With DFT-r2SCAN, we obtain for GdSeO$_{4}$F in Pnma a cell volume per atom of 14.8 A^3/atom.